Calculated properties

With r2SCAN meta-GGA, we obtain for Mg on the Ni site at the (011) twin boundary in MnP-type NiSi (solute on the Ni site 2.7 Å away from the interface plane, boundary area of 0.66 nm² per solute atom) (remark: not checked against measurements) a segregation energy E_seg (zero: solute substituting in bulk NiSi, negative: bound) of -0.24 eV.